First-principles data

PBEsol predicts that WGeSi (Cm) has an atomic volume of 14.1 Å^3/atom.
PBEsol gives Hf4Nb2CN5 (P-3m1) an atomic volume of 11.2 Å^3/atom.